DFT results

Calculations on ordered CuAlTe<sub>0.5</sub>Se<sub>1.5</sub> [C2, no. 5] with a search for surface states (r2SCAN) (remark: may differ on a face or cut of like energy) yield a theoretical in-gap extent of unoccupied surface states below the bulk CBM of 0.00 eV, a theoretical extension of filled surface states into the gap from the valence band edge of 0.00 eV and a theoretical total in-gap energy width of surface states of 0.00 eV.